Computed values

crystal	space group	method	remark	result
C15 CaPt2	Fd-3m	r²SCAN	-	volume 18.6 Å³/atom
orthorhombic Hf3Se	Cmcm, No. 63	r²SCAN	-	volume 20.0 Å³/atom
monoclinic HgC4H10S2	C2/c, No. 15	r2SCAN+D4	-	magnetic moment 0.00 μB/atom
monoclinic Al3AsSe3	Cm, No. 8	r2SCAN+rVV10	-	formation energy -0.87 eV/atom
tetragonal Ti2MoAu	P4/mmm, No. 123	r²SCAN	-	formation energy -0.37 eV/atom
Pb7GeTe8	Fm-3m	r2SCAN+rVV10	-	calculated band gap 0.78 eV
monoclinic LaGaSe2	Pm, No. 6	r2SCAN+rVV10	-	bulk modulus 65 GPa
HoNiGe	Pnma	r²SCAN	4f moments left out	magnetic moment 0.00 μB/atom